Simulation summary

At the isotropic Eliashberg theory in PBEsol level, SrZnAl3 (I4mm) shows a superconducting temperature by isotropic Eliashberg theory of 0.0 K.